Computed values

Calculations on ScInTe3 [Fddd] with DFT-r2SCAN yield a density of 5.57 g/cc, a formation energy with respect to competing phases of 84 meV/atom and an energy of cohesion of 3.51 eV/atom.